DFT results

DFT (r2SCAN) run on ordered Hf0.5Zr0.5Ir2Zn [P4/mmm], neutral Hf_Zr defect, 32-atom supercell finished: mean radial displacement of the defect's first coordination shell (positive outward) = -0.010 Å, largest displacement of a host atom = 0.010 Å